DFT results

Task: estimate the r2SCAN+rVV10 result for cubic MgOY3 in Pm-3m, cubic.
Answer: E_form -1.34 eV per atom

Q: What does r2SCAN+rVV10 give for tetragonal Cd4MnTe5 in I-4, tetragonal (face: (1 3 1))?
A: The {131} Wulff area fraction is 0.0 %.

Q: What does the study of a defect (r2SCAN+rVV10, against HSE06's band edges) give for Nb_Mo in trigonal MoSSe in P-3m1, trigonal?
A: The defect formation energy at mid-gap under the most favorable growth conditions is -0.37 eV.

Task: estimate the DFT (r2SCAN) result for orthorhombic GeRhTi in Ima2, orthorhombic.
Answer: E_form -0.83 eV per atom

Q: What does r2SCAN+rVV10 give for the (102) surface of tetragonal Ge2SiSn in I-42d, tetragonal?
A: The surface energy γ is 1.21 J/m^2.

Task: estimate the r2SCAN+U result for tetragonal O6Pb2TiZr in P4mm, tetragonal.
Answer: volume per atom 13.8 Å^3/atom

Q: What does r2SCAN0 give for Sc8RuSi7O28 in Cm?
A: The net spin moment is 0.00 μ_B/atom.

Task: estimate the DFT (PBEsol) result for tetragonal Pd6SbSn in P4/mmm, tetragonal.
Answer: bulk elastic modulus 178 GPa

Task: estimate the hybrid DFT (HSE06) result for Ba4Bi2O in I4mm.
Answer: theoretical minimum vertical gap between the valence and conduction bands 1.11 eV and theoretical Eg^SOC 0.53 eV

Q: What does DFT (r2SCAN) give for rhombohedral MgO6Sn2Zn in R3, rhombohedral?
A: The volume per atom is 11.2 Å^3/atom.

Q: What does r2SCAN+rVV10 give for the (321) surface of tetragonal HgNa2SiTe4 in I-42m, tetragonal?
A: The surface energy γ is 0.38 J/m^2.

Task: estimate the hybrid DFT (HSE06) result for tetragonal AgCl5Na4 in I4/m, tetragonal.
Answer: theoretical VBM–CBM gap 4.33 eV

Task: estimate the the study of adsorption in HSE06 (starting from r2SCAN's structures) result for the (001) surface of orthorhombic CuGe3Y3 in Imm2, orthorhombic.
Answer: HSE06 adsorption energy of O -1.409 eV

Q: What does DFT (r2SCAN) give for La2ZrO5 in Pnma?
A: The net spin moment is 0.00 μ_B/atom.

Q: What does r2SCAN+rVV10 give for orthorhombic F2Ge in P212121, orthorhombic?
A: The density is 4.04 g/cm^3, the formation energy with respect to competing phases is 21 meV/atom and the atomisation energy per atom is 4.12 eV per atom.
As measured, it has a density of 3.64 g/cm³ (orthorhombic, 298 K) and a cohesive energy of 4.19 eV per atom (heats of formation).

Q: What does DFT (r2SCAN) give for monoclinic CMoTa in C2/m, monoclinic?
A: The volume per atom is 13.1 Å^3/atom.

Task: estimate the DFT (r2SCAN) result for hexagonal Co6P4Y in P-6m2, hexagonal.
Answer: density 7.30 g/cm^3, formation energy with respect to competing phases 33 meV/atom, atomisation energy per atom 4.87 eV per atom and density of states at the Fermi level 0.31 per eV per atom

Q: What does r2SCAN+rVV10 give for IrTe2 in P-3m1?
A: The G-modulus is 28 GPa and the Young modulus is 72 GPa.

Task: estimate the hybrid DFT (HSE06) result for orthorhombic La4LiO8Rh in Cmmm, orthorhombic.
Answer: theoretical VBM–CBM gap 1.84 eV

Q: What does DFT (PBEsol) give for tetragonal SiTi2 in I4/mcm, tetragonal?
A: The density is 4.53 g/cm^3, the formation energy with respect to competing phases is 8 meV/atom and the density of states at the Fermi level is 0.47 per eV per atom.

Q: What does DFT (r2SCAN) give for ScFe3Co8Ga4 in R-3m?
A: The volume per atom is 11.8 Å^3/atom.

Q: What does r2SCAN+rVV10 give for K6OTe2 in P-3m1?
A: The net spin moment is 0.00 μ_B/atom.

Q: What does r2SCAN+rVV10 give for neutral V_Cu in hexagonal CuKTe in P63/mmc, hexagonal (Cu-rich conditions)?
A: The defect formation enthalpy ΔHf is -0.24 eV.

Q: What does DFT (r2SCAN) give for triclinic Ag7Cd4Ge4InS16 in P1, triclinic?
A: The net spin moment is 0.00 μ_B/atom.